Simulation summary

compound, space group, case, theory, diffusion barrier of fluorine vacancies along the easiest route [eV]
Cs3Fe2F9, P63/mmc, -, "r²SCAN+U (on a learned potential's structures, which DFT didn't relax again where its forces were small, with any size correction from that potential's own relaxations)", 0.479
KCrF3, C2/m, "ion: F, by: vacancy, directions: 1", "r²SCAN+U (on a learned potential's structures, which DFT didn't relax again where its forces were small, with any size correction from that potential's own relaxations)", 0.531
12R-Rb₂LiFeF₆, -, -, "r²SCAN+U (on a learned potential's structures, which DFT didn't relax again where its forces were small, with any size correction from that potential's own relaxations)", 0.866